First-principles data

Calculations on F on the S site (F_S) in CuHfInS4 (Imma) (Wyck. 8h, x/a = 0, y/b = 0.01, z/c = 0.25) with r2SCAN with HSE06 band edges (remark: further charges may be stable) yield a trap level E_t − E_v (+1/0) of 1.29 eV and a trap depth E_c − E_t (+1/0) of 0.01 eV.

Calculations on a (001) slab of CuGd2RbSe4 (Cmcm) (Se-terminated, with Gd beneath, from the bulk band edges) with r2SCAN+rVV10 yield a VBM depth below vacuum of 5.09 eV.

With r2SCAN+rVV10 with HSE06 band edges, we obtain for antisite Mg on the Sn sublattice (Mg_Sn) in As4CdMgSn2 (I-4) (2b site (0, 0, 0.5), under growth conditions most favorable to the defect) (remark: further charges may be stable) a defect formation energy at mid-gap of 1.55 eV.

Calculations on the (0001) surface of alpha-Al2O3 (R-3c) (ending in Al over 3 O) with r²SCAN yield a Δz of surface Al (positive away from the slab center) of -0.70 Å.